ordered ZnSe$_{0.8}$S$_{0.2}$ (space group R3m) was studied in strained cells' levels (r²SCAN, without spin-orbit coupling), where its deformation potential E$_{def}$ of the valence band equals 2.4 eV.

Within strained cells' levels (r²SCAN, without spin-orbit coupling), TlTeI$_{3}$ (space group P1) is found to have a deformation potential E$_{def}$ of the valence band of 1.0 eV.

inverse spinel zinc orthostannate (space group Imma) was studied in strained cells' levels (r²SCAN, without spin-orbit coupling), where its deformation potential E$_{def}$ of the valence band equals 1.9 eV.

wurtzite gallium phosphide (space group P6$_{3}$mc) was studied in strained cells' levels (r²SCAN, without spin-orbit coupling), where its deformation potential E$_{def}$ of the valence band equals 2.8 eV.

Within strained cells' levels (r²SCAN, without spin-orbit coupling), Cd$_{3}$Te$_{2}$Se (space group Cc) is found to have a deformation potential E$_{def}$ of the valence band of 1.9 eV.

ordered CdTe$_{0.25}$Se$_{0.75}$ (space group P-43m) was studied in strained cells' levels (r²SCAN, without spin-orbit coupling), where its deformation potential E$_{def}$ of the valence band equals 1.9 eV.

Pb$_{2}$Ti$_{4}$O$_{9}$F$_{2}$ (space group C2/m) was studied in strained cells' levels (r²SCAN, without spin-orbit coupling), where its deformation potential E$_{def}$ of the valence band equals 0.5 eV.

Mg$_{8}$ZnN$_{6}$ (space group P6$_{3}$/mcm) was studied in strained cells' levels (r²SCAN, without spin-orbit coupling), where its deformation potential E$_{def}$ of the valence band equals 2.5 eV.

Within strained cells' levels (r²SCAN, without spin-orbit coupling), hexagonal zinc telluride (space group P6$_{3}$mc) (temperature: 600, bands: hse06, carriers: holes, doping: 19) is found to have a deformation potential E$_{def}$ of the valence band of 2.4 eV.

ordered MgTe$_{0.75}$Se$_{0.25}$ (space group P-4m2) was studied in strained cells' levels (r²SCAN, without spin-orbit coupling), where its deformation potential E$_{def}$ of the valence band equals 3.1 eV.

Within strained cells' levels (r²SCAN, without spin-orbit coupling), IrTe$_{6}$Br$_{3}$ (space group R-3c) is found to have a deformation potential E$_{def}$ of the valence band of 2.5 eV.

Within strained cells' levels (r²SCAN, without spin-orbit coupling), Sr3GeBr2 (space group C2/m) (temperature: 600, bands: hse06, carriers: holes, doping: 19) is found to have a deformation potential E$_{def}$ of the valence band of 0.9 eV.